[r2SCAN] Ca₃MnC₄ [C2/m]: mean distance from the Mn site to its 2 nearest neighbours = 1.908 Å